DFT results

Within DFT-r2SCAN, Ni on a c-BN(001) substrate is found to have an interface energy of 4.35 J m⁻². Within DFT-r2SCAN, LaTe on 3C-SiC(001) is found to have an interface energy of 1.38 J m⁻². Within DFT-r2SCAN, CrB on an AlGaAs₂(001) substrate is found to have an interface energy of 2.21 J m⁻². Ni₂Si on a BAs(110) substrate was studied in DFT-r2SCAN, where its interface energy equals 1.89 J m⁻². Pd₂Ge on an AlGaN₂(10-10) substrate was studied in DFT-r2SCAN, where its interface energy equals 2.00 J m⁻². Within DFT-r2SCAN, YSi on Si(111), with segregated W is found to have an interface energy of 0.91 J m⁻². Within DFT-r2SCAN, LuSi on 3C-SiC(110) is found to have an interface energy of 2.13 J m⁻². Within DFT-r2SCAN, V₂C on an AlN(000-1) substrate is found to have an interface energy of 2.97 J m⁻². VPt₃ on an AlAs(001) substrate was studied in DFT-r2SCAN, where its interface energy equals 0.16 J m⁻². Within DFT-r2SCAN, CuSe₂ on a 6H-SiC(000-1) substrate is found to have an interface energy of 1.07 J m⁻². Zr₃Si₂ on an InGaAs₂(110) substrate was studied in DFT-r2SCAN, where its interface energy equals 0.58 J m⁻². MoAl₅ on a BeTe(001) substrate was studied in DFT-r2SCAN, where its interface energy equals 1.26 J m⁻². Within DFT-r2SCAN, NiAl on a Ge(110) substrate is found to have an interface energy of 1.22 J m⁻². Within DFT-r2SCAN, TiAl on an AlAs(001) substrate is found to have an interface energy of 0.64 J m⁻². Within DFT-r2SCAN, Sc3FeC4 on 3C-SiC(001) is found to have an interface energy of 1.52 J m⁻². Ag3In on GaN(000-1) was studied in DFT-r2SCAN, where its interface energy equals 1.19 J m⁻². Within DFT-r2SCAN, Rh₂Sb on a ZnO(000-1) substrate is found to have an interface energy of 1.27 J m⁻². Ni3Si on Si(110), with segregated Te was studied in DFT-r2SCAN, where its interface energy equals 0.75 J m⁻². Within DFT-r2SCAN, W on Ga2AsP(110) is found to have an interface energy of 1.74 J m⁻². Within DFT-r2SCAN, Y on a 3C-SiC(001) substrate is found to have an interface energy of 0.76 J m⁻². Within DFT-r2SCAN, Ta₂B on an AlN(0001) substrate is found to have an interface energy of 3.16 J m⁻². W on an α-Ga₂O₃(11-20) substrate was studied in DFT-r2SCAN, where its interface energy equals -0.22 J m⁻². Pd3B on ZnO(0001) was studied in DFT-r2SCAN, where its interface energy equals 1.31 J m⁻². Zn on a GaP(110) substrate was studied in DFT-r2SCAN, where its interface energy equals 0.77 J m⁻².